| Formula | Symmetry | Case | Method | Remark | Bulk resistivity at room temperature [μΩ-cm] | measured |
|---|---|---|---|---|---|---|
| HfNbC | Fmmm | - | r2SCAN meta-GGA | - | 27 | - |
| InNb6Ti | No. 200 | - | GGA-PBEsol | doubtful | 102 | - |
| HfTaWMo | Pm | - | r2SCAN meta-GGA | - | 20 | - |
| AgSr4 | No. 221 | - | r2SCAN meta-GGA | - | 21 | - |
| Ag2CuRh | No. 99 | cell parameters taken from Ir2RhCu | r2SCAN meta-GGA | - | 12 | - |
| Pd2Te2SeS | Pm | - | r2SCAN meta-GGA | - | 36 | - |
| AlCuY | No. 12 | - | r2SCAN meta-GGA | - | 35 | - |
| MoRu2 | No. 194 | - | GGA-PBEsol | - | 15 | - |
| Ca2La2Rh | No. 123 | - | r2SCAN meta-GGA | - | 69 | - |
| AgAl7 | No. 2 | - | r2SCAN meta-GGA | - | 6 | - |
| InOTi3 | No. 65 | - | r2SCAN meta-GGA | - | 60 | - |
| RuNiSi2 | P4mm | - | GGA-PBEsol | - | 55 | - |
| NSc3Zn | No. 176 | - | r2SCAN meta-GGA | doubtful | 76 | - |
| IrSi5Ti2 | No. 21 | - | r2SCAN meta-GGA | - | 99 | - |
| MgRuY2 | No. 123 | - | r2SCAN meta-GGA | - | 21 | - |
| Mg2TiZn6 | No. 191 | - | GGA-PBEsol | - | 24 | - |
| BaIrRhSi2 | No. 119 | - | GGA-PBEsol | - | 18 | - |
| V5Ge | Cmmm | - | GGA-PBEsol | - | 52 | - |
| Mg6PdRh2 | No. 164 | - | GGA-PBEsol | - | 7 | - |
| MoP | P-6m2 | - | r2SCAN meta-GGA | - | 11 | - |
| Mo2Si | No. 140 | - | GGA-PBEsol | - | 34 | - |
| MgGa2 | R32 | - | GGA-PBEsol | - | 13 | - |
| Mo5Nb2Ta | No. 139 | cell parameters taken from TaW2Mo5 | r2SCAN meta-GGA | - | 4 | - |
| Ag5Mg | No. 189 | - | GGA-PBEsol | - | 3 | - |
| CaRh4P3 | P4/mmm | - | GGA-PBEsol | - | 18 | - |
| rock-salt NZr | No. 225 | biaxial ε∥ = +3%, (111) plane | r2SCAN meta-GGA | - | 17 | unstrained NZr (NaCl type, Fm-3m): resistivity 13.6 μΩ cm (298 K) |
| Cd3Mg | No. 139 | cell parameters taken from MgAg3 | GGA-PBEsol | - | 3 | - |
| ZrNb4VN6 | R3 | - | r2SCAN meta-GGA | - | 50 | - |
| P4Ru6Sc | No. 187 | - | GGA-PBEsol | - | 46 | - |
| CdIr7 | No. 225 | cell parameters taken from Ir7In | r2SCAN meta-GGA | - | 10 | - |
| Mg2Ge | P-62m | - | r2SCAN meta-GGA | - | 47 | - |
| B4HfTa | No. 191 | - | r2SCAN meta-GGA | - | 6 | - |